Q: What does r2SCAN meta-GGA give for YSc2Ru (Immm)?
A: The number of electrons in occupied 4d states per Y atom is 2.1, the mean energy of the filled yttrium 4d states measured from the Fermi level is -1.59 eV, the number of electrons in occupied 3d states per Sc atom is 1.8, the mean energy of the filled scandium 3d states measured from the Fermi level is -1.30 eV, the number of electrons in occupied 4d states per Ru atom is 7.6 and the mean energy of the filled ruthenium 4d states measured from the Fermi level is -2.03 eV.

Task: estimate the r2SCAN meta-GGA result for ZrTiN2 (I41/amd).
Answer: number of electrons in occupied 4d states per Zr atom 2.4, mean energy of the filled zirconium 4d states measured from the Fermi level -4.60 eV, number of electrons in occupied 3d states per Ti atom 2.5, mean energy of the filled titanium 3d states measured from the Fermi level -3.55 eV, number of electrons in occupied 2p states per N atom 4.2 and mean energy of the filled nitrogen 2p states measured from the Fermi level -5.31 eV

Q: What does r2SCAN meta-GGA give for MnNi5Ge (P4/mmm, No. 123)?
A: The number of electrons in occupied 3d states per Mn atom is 5.7, the mean energy of the filled manganese 3d states measured from the Fermi level is -2.62 eV, the number of electrons in occupied 3d states per Ni atom is 8.9, the mean energy of the filled nickel 3d states measured from the Fermi level is -1.93 eV, the number of electrons in occupied 4s states per Ge atom is 1.5 and the mean energy of the filled germanium 4s states measured from the Fermi level is -9.55 eV.

Task: estimate the r²SCAN+rVV10 result for rubidium tetraselenotungstate (Pnma, No. 62).
Answer: number of electrons in occupied 4p states per Rb atom 6.0, centroid of the occupied Rb 4p PDOS (E_VBM = 0) -10.44 eV, number of electrons in occupied 5d states per W atom 4.7, number of electrons in occupied 4p states per Se atom 4.6 and centroid of the occupied Se 4p PDOS (E_VBM = 0) -1.92 eV

Q: What does r²SCAN+rVV10 give for Sr2P2S6·10H2O (P-1, No. 2)?
A: The number of electrons in occupied 1s states per H atom is 0.4, the centroid of the occupied H 1s PDOS (E_VBM = 0) is -7.81 eV, the number of electrons in occupied 3p states per P atom is 2.2, the centroid of the occupied P 3p PDOS (E_VBM = 0) is -4.51 eV, the number of electrons in occupied 2p states per O atom is 5.0 and the centroid of the occupied O 2p PDOS (E_VBM = 0) is -4.99 eV.

Task: estimate the r²SCAN+rVV10 result for NiThI (C2/m).
Answer: number of electrons in occupied 5p states per I atom 5.2 and mean energy of the filled iodine 5p states measured from the Fermi level -3.89 eV

Q: What does r2SCAN meta-GGA give for TiRhAs (P-62m)?
A: The number of electrons in occupied 3d states per Ti atom is 2.9, the mean energy of the filled titanium 3d states measured from the Fermi level is -2.18 eV, the number of electrons in occupied 4d states per Rh atom is 8.3, the mean energy of the filled rhodium 4d states measured from the Fermi level is -3.13 eV, the number of electrons in occupied 4s states per As atom is 1.5 and the mean energy of the filled arsenic 4s states measured from the Fermi level is -12.65 eV.

Task: estimate the r2SCAN meta-GGA result for YMgCuGa (F-43m).
Answer: number of electrons in occupied 4p states per Ga atom 2.8 and mean energy of the filled gallium 4p states measured from the Fermi level -2.38 eV

Task: estimate the r²SCAN+rVV10 result for TlSrGeCl5 (C2/c).
Answer: number of electrons in occupied 6s states per Tl atom 2.0, centroid of the occupied Tl 6s PDOS (E_VBM = 0) -3.24 eV, number of electrons in occupied 6p states per Tl atom 0.7, number of electrons in occupied 4s states per Ge atom 1.9, centroid of the occupied Ge 4s PDOS (E_VBM = 0) -5.50 eV and number of electrons in occupied 4p states per Ge atom 1.6

Q: What does r²SCAN+rVV10 give for Rb2Tl2Cl5 (Ima2)?
A: The number of electrons in occupied 4p states per Rb atom is 6.0, the mean energy of the filled rubidium 4p states measured from the Fermi level is -10.81 eV, the number of electrons in occupied 6s states per Tl atom is 1.7, the mean energy of the filled thallium 6s states measured from the Fermi level is -4.64 eV, the number of electrons in occupied 6p states per Tl atom is 1.0 and the number of electrons in occupied 3p states per Cl atom is 5.5.

Task: estimate the r²SCAN+U+rVV10 result for Cu2MoBr6 (C2/m, No. 12).
Answer: number of electrons in occupied 3d states per Cu atom 9.6, mean energy of the filled copper 3d states measured from the Fermi level -1.85 eV, number of electrons in occupied 4d states per Mo atom 4.6, mean energy of the filled molybdenum 4d states measured from the Fermi level -3.40 eV, number of electrons in occupied 4p states per Br atom 5.4 and mean energy of the filled bromine 4p states measured from the Fermi level -3.05 eV

Task: estimate the r²SCAN+rVV10 result for LiTl2AsBr6 (R-3, No. 148).
Answer: number of electrons in occupied 4p states per Br atom 5.4 and centroid of the occupied Br 4p PDOS (E_VBM = 0) -1.67 eV